Simulation summary

the SiCl₄* → SiCl₃* + Cl* step on NiSi₂(111) with Si termination and 5.2 Cl per nm² preadsorbed (simulation cell of 1.15 nm² in the surface plane) was studied in harmonic transition-state theory on RPBE//rev-vdW-DF2 (remark: the reactant is unbound in this method, so this means little), where its log10(k_1/s⁻¹), forward step, T = 200 °C equals -5.8, its log10(k_1/s⁻¹), forward step, T = 300 °C equals -2.6 and its log10(k_1/s⁻¹), forward step, T = 400 °C equals -0.3.
Within r²SCAN+rVV10, the band of the twist of CH2 bonded to two C (mixed with the rock of CH3 bonded to C; one mode per cell) at the reacting site after the step O-H* + Ru(EtCp)2 → O-Ru(EtCp)* + EtCpH on hydroxylated α-Al₂O₃(0001) with a bridging OH density of 15.3 nm⁻² (lateral cell size 1.4 nm²) (remark: not checked against measurements; the product may have lower forms) is found to have an IR intensity per cell with the field normal to the surface of 0.1 km/mol.
Mn at the B position (MnB) in cubic BN (charge -1, spin 5/2, about Td symmetry, nucleus: B with 4 N at 1.56 to 1.57 Å, 4.44 Å from the atom with the most spin, mean of 12 alike) was studied in PBEsol on HSE06 geometries, where its isotropic component of the boron-11 hyperfine interaction equals -0.01 MHz, its dipolar hyperfine coupling T of ¹¹B (A∥ = a_iso + 2T) equals 0.27 MHz, its ¹¹B quadrupolar coupling constant C_Q equals 0.07 MHz and its site spin magnetisation (Voronoi-cell integration) equals 0.001 electrons.
Within r²SCAN with semicore states, an In atom (bonded to 7 O at 2.10 to 2.56 Å) in amorphous In-Ga-Zn oxide (In:Ga:Zn = 10:1:1) (defect-free, quenched sample 6) (remark: such values missed their lab check, which had only other elements; a learned potential made the glass) is found to have a ¹¹⁵In NQCC (C_Q) of -215 MHz.
Within ωB97M-V/SMD//B3LYP-D4, the oxidative attack of aqueous H₂O₂, together with NH₃, on the Si–Ge bond of the SiGe model cluster Si(OH)₃-GeH₃ (3 more explicit waters, c(etchant) = 1 mol/L, etchant preassembled, oxidation in multiple steps) (remark: this method missed its lab check; ωB97M-V's barriers for Ge and SiGe are far above those from measured etch rates) is found to have an overall free-energy barrier ΔG‡ (25 °C, largest climb from the reactants or any earlier minimum) of 55.5 kJ mol⁻¹ and a log₁₀(k_TST/s⁻¹) per bond (25 °C, [preassociated etchant] = 1 M) of 3.1.
The reaction O-H* + SiHMe3 → O-SiMe3* + H2 (first ligand exchange) on α-cristobalite SiO₂(101) slab with 4.9 single Si–OH groups per square nanometer of surface (periodic cell with a 1.63 nm² cross section) was studied in r²SCAN+rVV10, where its H–H separation in the transition state (bond formed in the reaction) equals 0.88 Å, its TS bond length of the new Si-O bond equals 2.19 Å, its TS bond length of the scissile O-H bond equals 1.41 Å, its TS bond length of the scissile Si-H bond equals 1.74 Å and its lower limit for the imaginary reaction-coordinate frequency of the activated complex equals 780 1/cm.
the product complex of the gas-phase ligand exchange W((CH3)3CN)2(N(CH3)2)2 + Si2H6 → WH((CH3)3CN)2(N(CH3)2) + CH3N(CH3)SiH2SiH3 (singlet state) was studied in ωB97X-D3(BJ), where its r_Si–N (bond formed during the reaction) equals 1.77 Å and its MBO of the Si–N bond that forms in the reaction equals 0.93.
Within optB88-vdW//rev-vdW-DF2, the reaction cyclo[C(CH3)(SiH)CHCHCHCH]* → (MeCp)* + SiH* on Si-terminated HfSi(210) (axes b < c < a) (remark: the same calculation in rev-vdW-DF2 missed its lab check) is found to have an activation barrier relative to the adsorbed reactant of 0.53 eV.
N_O near the Al₂O₃/Al₀.₂₅Ga₀.₇₅N(0001) interface (1.7 Å inside the a-Al₂O₃ layer, measured from interface 2 with the N-face (000-1) of Al₀.₂₅Ga₀.₇₅N, site bonded to 3 Al atoms) was studied in DFT-HSE06 (remark: one site in one model; a lower electronic state wasn't relaxed; includes a wider rearrangement of the stack; not converged with the cell's size; this method missed its lab check), where its effective Hubbard correlation energy U of the defect at charge +2 equals 1.17 eV.
the gas-phase protolysis Ru(CH2CHCH2)2(cod) + HCl → Ru(CH2CHCH2)(cod)Cl + CH3CHCH2 (cod: 1,5-cyclooctadiene) was studied in ωB97X-D3(BJ), where its reaction entropy change ΔS at 298 K and a pressure of 1 bar equals 72.2 J/(mol K) and its zero-point vibrational energy contribution to the heat of reaction equals 3.4 kJ mol⁻¹.
Within HSE06 on r²SCAN geometries, Pmc21 MgZnO₂ doped with 1.3×10^21 cm^-3 Ga on Zn sites (6.25% substitution) (ordered alloy, periodically repeated neutral dopants, lattice constants fixed at the undoped r2SCAN values, no SOC) (remark: not checked against measurements) is found to have a rigid-band E_F − E_CBM of the pure host at equal electron concentration of 1.103 eV and a g(E_F) of the undoped host in the rigid-band model at equal electron concentration of 2.2e+21 per eV per cm³.
Within DFT-r2SCAN, the F–Na complex (Fᵢ–Na(Ca)) in fluorite CaF₂ (charge 0, atom: F with 2 F at 1.64 to 1.84 Å, 1 Na at 2.18 Å and 1 Ca at 2.30 Å, part of the defect) is found to have a ground-state partial charge on fluorine from Bader analysis of -0.16 e.